DFT results

TiO2 anatase, coherently strained (001) film, biaxial ε∥ = -1%, I41/amd symmetry; DFT-PBEsol (remark: not checked against measurements); total-energy difference (strained minus stress-free cell): 6.0 meV per formula unit; average in-plane stress σ_avg (> 0 for tension): -2.7 GPa
LaScO3 perovskite, coherently strained (001) film, biaxial ε∥ = -3%, P21/m symmetry; DFT (LDA) (remark: not checked against measurements); total-energy difference (strained minus stress-free cell): 113.9 meV per formula unit; average in-plane stress σ_avg (> 0 for tension): -10.0 GPa
Ca-alloyed SrTiO3 perovskite with 4 Ca on the Sr sublattice per 8 formula units, one quasi-random cell, (110) film clamped to the lattice of SrRuO3, space group Pm; DFT (LDA) (remark: not checked against measurements; the perovskite cell's tilts and polarity may come from its cation order; functionals give different space groups; for one orientation of the dopants); total-energy difference (strained minus stress-free cell): 19.5 meV per formula unit
SrTiO3 perovskite, (001) film clamped to the lattice of SrNbO3, space group Ima2; DFT (LDA) (remark: not checked against measurements); total-energy difference (strained minus stress-free cell): 89.3 meV per formula unit; average in-plane stress σ_avg (> 0 for tension): 6.9 GPa; biaxial strain (positive = tensile): 3.19 %
Hf-alloyed SrTiO3 perovskite with 1 Hf on the Ti sublattice per 4 formula units, (110) layer lattice-matched to SrRuO3 by in-plane strain, P1 symmetry; r2SCAN+rVV10 (remark: not checked against measurements; for one orientation of the dopants); total-energy difference (strained minus stress-free cell): 19.3 meV per formula unit; average in-plane stress σ_avg (> 0 for tension): -3.6 GPa; biaxial strain (positive = tensile): -0.91 %
rutile TiO2 with 2 Al_Ti and 1 V_O per 16-f.u. cell, lowest arrangement found, (101) film strained 50% of the way to the lattice of RuO2, space group P1; r2SCAN+rVV10 (remark: not checked against measurements; the rutile cell can't hold a distortion that may lower it; for one orientation of the dopants); total-energy difference (strained minus stress-free cell): 2.2 meV per formula unit; average in-plane stress σ_avg (> 0 for tension): -1.7 GPa; in-plane strain ε∥ applied via the basal lattice parameter (> 0 for tension): -1.12 %; in-plane strain imposed via lattice parameter c (positive = tensile): 2.81 %
rock-salt-structured MgO with Mg-site Be substitution (1 in 16 f.u.), (111) film coherently strained by -2% in plane, Cm space group; r2SCAN+rVV10 (remark: not checked against measurements); total-energy difference (strained minus stress-free cell): 15.4 meV per formula unit; average in-plane stress σ_avg (> 0 for tension): -7.9 GPa
TiO2 (rutile), strained (101) film, lattice-matched in plane to RuO2, P21/c structure; r2SCAN+rVV10 (remark: not checked against measurements); total-energy difference (strained minus stress-free cell): 14.9 meV per formula unit; average in-plane stress σ_avg (> 0 for tension): -5.1 GPa; in-plane strain ε∥ applied via the basal lattice parameter (> 0 for tension): -2.57 %; in-plane strain imposed via lattice parameter c (positive = tensile): 5.26 %
Ba-alloyed SrTiO3 perovskite with 4 Ba on the Sr sublattice per 8 formula units, one quasi-random cell, (001) film at +3% biaxial strain, space group Ama2; r2SCAN+rVV10 (remark: not checked against measurements; for one orientation of the dopants); total-energy difference (strained minus stress-free cell): 57.5 meV per formula unit; average in-plane stress σ_avg (> 0 for tension): 4.6 GPa
BaZrO3 perovskite, coherently strained (001) film, biaxial ε∥ = -1%, I4/mcm symmetry; DFT-PBEsol (remark: not checked against measurements); total-energy difference (strained minus stress-free cell): 9.8 meV per formula unit; average in-plane stress σ_avg (> 0 for tension): -2.6 GPa
SrHfO3 perovskite, coherently strained (110) film, biaxial ε∥ = 0%, P-1 symmetry; DFT (LDA) (remark: not checked against measurements); total-energy difference (strained minus stress-free cell): 0.6 meV per formula unit; average in-plane stress σ_avg (> 0 for tension): -0.1 GPa
layered Ruddlesden-Popper perovskite Sr5Ti4O13, (001) film at 0% biaxial strain, space group Ccce; DFT (LDA) (remark: not checked against measurements); total-energy difference (strained minus stress-free cell): 0.0 meV per formula unit; average in-plane stress σ_avg (> 0 for tension): 0.0 GPa
TiO2 (rutile), strained (101) film, lattice-matched in plane to RhO2, P21/c structure; r2SCAN+rVV10 (remark: not checked against measurements); total-energy difference (strained minus stress-free cell): 14.7 meV per formula unit; average in-plane stress σ_avg (> 0 for tension): -5.2 GPa; in-plane strain ε∥ applied via the basal lattice parameter (> 0 for tension): -2.44 %; in-plane strain imposed via lattice parameter c (positive = tensile): 4.56 %
rutile TiO2 with 2 Al for Ti and 1 O vacancy in 8 formula units, lowest arrangement found, (101) film strained 50% of the way to the lattice of SnO2, space group P1; r2SCAN+rVV10 (remark: not checked against measurements); total-energy difference (strained minus stress-free cell): 42.5 meV per formula unit; average in-plane stress σ_avg (> 0 for tension): 7.8 GPa; in-plane strain ε∥ applied via the basal lattice parameter (> 0 for tension): 2.35 %; in-plane strain imposed via lattice parameter c (positive = tensile): 4.19 %
layered Ruddlesden-Popper perovskite Ca3Zr2O7, (001) film at +2% biaxial strain, space group Cmc21; DFT-PBEsol (remark: not checked against measurements); total-energy difference (strained minus stress-free cell): 131.1 meV per formula unit; average in-plane stress σ_avg (> 0 for tension): 5.1 GPa
rutile TiO2 with 1 Ti replaced by Si in a supercell of 8 formula units, (110) layer lattice-matched to RuO2 by in-plane strain, P1 symmetry; DFT-PBEsol (remark: not checked against measurements; for one orientation of the dopants); total-energy difference (strained minus stress-free cell): 115.4 meV per formula unit; average in-plane stress σ_avg (> 0 for tension): 9.4 GPa; in-plane strain ε∥ applied via the basal lattice parameter (> 0 for tension): -1.86 %; in-plane strain imposed via lattice parameter c (positive = tensile): 6.19 %
rutile-type TiO2 with 1 Al on the Ti sublattice and 1 F on the O sublattice per 8-formula-unit cell, lowest-energy configuration found, (110) film epitaxially strained to IrO2, space group Cm; DFT-PBEsol (remark: not checked against measurements); total-energy difference (strained minus stress-free cell): 138.2 meV per formula unit; average in-plane stress σ_avg (> 0 for tension): 6.7 GPa; in-plane strain ε∥ applied via the basal lattice parameter (> 0 for tension): -2.40 %; in-plane strain imposed via lattice parameter c (positive = tensile): 7.49 %
rock-salt-structured MgO with Mg-site Be substitution (2 in 16 f.u.), single SQS, (001) film under +2% biaxial strain, space group P1; DFT-PBEsol (remark: not checked against measurements); total-energy difference (strained minus stress-free cell): 10.7 meV per formula unit; average in-plane stress σ_avg (> 0 for tension): 4.5 GPa
perovskite SrTiO3, (111) film clamped to the lattice of LaNiO3, space group C2/m; DFT (LDA) (remark: not checked against measurements); total-energy difference (strained minus stress-free cell): 83.0 meV per formula unit; average in-plane stress σ_avg (> 0 for tension): -9.8 GPa; biaxial strain (positive = tensile): -2.46 %
perovskite SrTiO3, (001) film at +0.5% biaxial strain, space group Ima2; r2SCAN+rVV10 (remark: not checked against measurements; its symmetry isn't settled); total-energy difference (strained minus stress-free cell): 1.9 meV per formula unit; average in-plane stress σ_avg (> 0 for tension): 1.2 GPa
LaLuO3 perovskite, coherently strained (001) film, biaxial ε∥ = -1%, P21/m symmetry; DFT-PBEsol (remark: not checked against measurements); total-energy difference (strained minus stress-free cell): 12.7 meV per formula unit; average in-plane stress σ_avg (> 0 for tension): -2.8 GPa
rutile TiO2 with 1 Mg for Ti and 1 O vacancy in 8 formula units, lowest arrangement found, (101) film clamped to the lattice of SnO2, space group P1; r2SCAN+rVV10 (remark: not checked against measurements; for one orientation of the dopants); total-energy difference (strained minus stress-free cell): 81.1 meV per formula unit; average in-plane stress σ_avg (> 0 for tension): 9.0 GPa; in-plane strain ε∥ applied via the basal lattice parameter (> 0 for tension): 3.23 %; in-plane strain imposed via lattice parameter c (positive = tensile): 7.34 %
layered Ruddlesden-Popper perovskite Sr2TiO4, (001) film at +3% biaxial strain, space group Aea2; DFT-PBEsol (remark: not checked against measurements; functionals give different space groups); total-energy difference (strained minus stress-free cell): 118.4 meV per formula unit; average in-plane stress σ_avg (> 0 for tension): 5.3 GPa
rutile TiO2 with 2 Al_Ti and 1 V_O per 8-f.u. cell, lowest-energy configuration found, (110) film epitaxially strained to RuO2, space group Cm; DFT-PBEsol (remark: not checked against measurements); total-energy difference (strained minus stress-free cell): 62.0 meV per formula unit; average in-plane stress σ_avg (> 0 for tension): 5.5 GPa; in-plane strain ε∥ applied via the basal lattice parameter (> 0 for tension): -1.80 %; in-plane strain imposed via lattice parameter c (positive = tensile): 4.96 %